Calculated properties

Mg$_2$CdSn$_3$O$_6$ (space group Cm, monoclinic), +6.75% shear, axes [100] and [010] by HSE06+D3 → ⟨d$_{NN}$⟩ 2.053 Å, shortest bond length from Sn to its first coordination sphere 2.084 Å, maximum first-shell bond length around tin 2.215 Å
BaLaTi$_2$O$_6$ (space group P4/mmm, tetragonal), under an applied pressure of 15 GPa by SevenNet-l3i5 (machine-learned potential) → average volume per atom 11.8 Å³/atom
Fe$_2$CoNiB$_4$ (space group Amm2, orthorhombic), (010)-plane biaxial strain: +1% by PET-OMat-S (machine-learned potential) → average volume per atom 8.0 Å³/atom
ordered Hf$_{1.5}$Ti$_{1.5}$Ir (space group R32, rhombohedral) by MACE-MPA-0 (machine-learned potential) (remark: doubtful: it relaxed to a cell whose proportions differ from the given one's by over 8%) → formation energy from the elements -0.46 eV atom⁻¹